First-principles data

Q: What does GGA-PBEsol give for LaIrCuZn (R3m)?
A: The lowest Γ-point phonon frequency excluding acoustic modes (imaginary reported as negative) is 73.24 cm^-1.